Computed values

Task: estimate the rev-vdW-DF2 result for the band of the Si-O stretch of OH bonded to Si (mixed with the bend of OH bonded to Si; motion of the slab's own bonds; the higher in wavenumber of 2 such; 2 modes per cell) at the reacting site before the step O-H* + Hf(MeCp)2Me(OMe) → O-Hf(MeCp)2Me* + MeOH on α-cristobalite SiO2(101) slab bearing 4.9 single silanols (≡Si-OH) per square nanometer of surface (simulation cell of 1.6 nm²).
Answer: bond length averaged over the stretching bonds 1.644 Å